| crystal | symmetry | method | result |
|---|---|---|---|
| Heusler Rh2MnGe | Fm-3m | HSEsol | volume 13.4 Å³ per atom |
| A15 Cr3Ir | - | vdW-DF2 | spin moment of Cr 1.26 μB |